Simulation summary

Q: What does transition-state theory on r2SCAN+rVV10 (no better than guessing on published processes) give for the initial uptake of dichlorobis(cyclopentadienyl)hafnium after the inhibitor acetic acid (100 Pa; a full layer wherever it stays) on bare W(110) vs. a-SiO2 (4.1 OH/nm²) (precursor pressure of 10 Pa) (remark: this method missed its lab check on sticking probabilities; first steps on ideal surfaces, not a film's selectivity; one patch of a glass that a learned potential made; the limits are for a further step that takes 1 s or no time; the reference surface relaxed to a lower form; the slab has a lower form; this approach missed its lab check on selectivity; uptake on SiO2 is rough; uptake on W(110) may be too low)?
A: The lower estimate of log10 of the relative uptake rate, W(110) vs. SiO2, at T = 150 °C is -40.3, the lower estimate of log10 of the relative uptake rate, W(110) vs. SiO2, at T = 250 °C is -32.4, the upper limit of log10 of the uptake rate on W(110) over that on SiO2 at 150 °C is -35.1 and the upper limit of log10 of the uptake rate on W(110) over that on SiO2 at 250 °C is -28.1.